- gaseous AsO2Br⁺, doublet, cation of: bromodioxoarsenic: ωB97X-D3(BJ) q_Hirshfeld(As) 0.82 e, algebraically smallest Hirshfeld charge of an individual oxygen atom -0.18 e, highest Hirshfeld charge on any O atom 0.03 e, q_Hirshfeld(Br) 0.33 e, net Hirshfeld spin population at the As site 0.03, lowest integrated spin density on a single O atom (Hirshfeld partitioning) 0.02
- Mo((CH3)3CN)2(CH3)Cl adsorbed on Mo(110): optB88-vdW//rev-vdW-DF2 (remark: the same calculation in rev-vdW-DF2 missed its lab check; a ligand is bound by another atom than usual) E_form (ref. Mo(s), CH4(g), NH3(g), HCl(g), H2(g)) 1.67 eV
- strontium-doped HfO2 in the polar Pca2_1 phase, Sr on 3.12% of cation sites with compensating V_O on 1.56% of O sites, (111) film, 0% biaxial strain, Hf31SrO63 SQS cell, homogeneous polarization switching via the tetragonal phase: DFT-LDA (remark: not checked against measurements; the tetragonal structure is distorted) polarisation switching barrier 64.7 meV per formula unit, energy offset of the reversed-polarization state from the starting state, without dopant migration 28.4 meV per formula unit, spontaneous polarisation along c, taken as half the switched charge 52.0 μC/cm2
- wurtzite ZnO, complex formed by an O vacancy and Li at the Zn position, most favourable atomic arrangement for each defect charge: HSE06 hybrid DFT (remark: not checked against measurements) defect level E(+1/-1) − Ev, hydrostatic strain with ΔV/V₀ = -1.5% 2.202 eV, defect level E(+1/-1) − Ev, hydrostatic strain with ΔV/V₀ = +1.5% 2.439 eV, thermodynamic transition level ε(+1/-1) relative to the valence band maximum under -2% biaxial strain in the (001) plane 2.138 eV, thermodynamic transition level (+1/-1) relative to the valence band maximum, uniaxial stress along [100] giving -1% strain, energetically preferred orientation 2.271 eV, thermodynamic transition level (+1/-1) relative to the valence band maximum, uniaxial stress along [100] giving +1% strain, energetically preferred orientation 2.331 eV
- an adlayer of CH3 on Mo/Si-terminated tetragonal MoSi2(110), 1.25 nm² cell: rev-vdW-DF2 (remark: not checked against measurements; the surface itself rearranges; a forced packing, past saturation) integral adsorption energy per adsorbate at 11.2 nm⁻² (negative if bound) -1.56 eV, integral adsorption energy per adsorbate at 12.0 nm⁻² (negative if bound) -1.36 eV
- the aqueous cleavage of the Si-Si bond of SiH2(OH)-Si(SiH3)3 (a cluster model of silicon) by HF, 3 further explicit waters, etchant at 1 mol/L, associative path: LC-ωPBE-D3(BJ)/SMD//B3LYP-D4 (remark: this method missed its lab check; in ωB97M-V/SMD it lies below a neighboring minimum, so is no barrier from that side; the vibrations don't confirm a saddle) free energy of the second transition state (Si–Si bond breaking) with respect to the isolated reactants at 25 °C 68.9 kJ/mol
- amorphous Ga2O3, O atom (bonded to 3 Ga; 2.95 Å from the defect) at an O vacancy (charge 0; the missing O was bonded to 3 Ga; nearest metals Ga at 1.5 Å, Ga at 1.6 Å, Ga at 2.2 Å, Ga at 3.4 Å and Ga at 3.5 Å): LAK on r²SCAN geometries (remark: such values missed their lab check; a learned potential made the glass) ¹⁷O quadrupolar coupling constant C_Q 5.55 MHz
- Ru(0001), with a full layer of H in fcc hollows, N atom (in C8H25N4Ti, which has no bond to the surface; bonded to H, 2 C and Ti) of reacted Ti(NMe2)4 (turned into C8H25N4Ti (with H from the slab, with no bond to the surface)), coverage 0.99 per nm²: r²SCAN ΔSCF on r²SCAN+rVV10 geometries (remark: its lab check passed, but had no case like this; other products may be lower; the hole is probably overscreened in this small cell; a charge-transfer final state, so the main line may lie higher) N 1s binding energy (referenced to the Fermi level, calibrated to one measured line) 400.85 eV